formula	case	functional	QTAIM charge of the reacting Si atom at the transition state [e]	QTAIM charge of the reacting Cl atom at the transition state [e]	QTAIM charge of the reacting N atom at the transition state [e]	QTAIM charge of the reacting H atom at the transition state [e]
chlorine-functionalized SiO2(101) in the α-cristobalite phase with 4.9 Cl per nm²	reaction Cl* + aniline → NHPh* + HCl, surface cell area 1.63 nm²	r2SCAN+rVV10	3.29	-0.74	-1.42	0.49